Simulation summary

LuHf2N (Cmmm) was studied in DFT (r2SCAN), where its net magnetic moment μ equals 0.0 μB per atom.